- HfMoSi2C4 (space group P3m1): DFT-PBEsol lowest Γ-point phonon frequency excluding acoustic modes (imaginary reported as negative) 26.99 cm⁻¹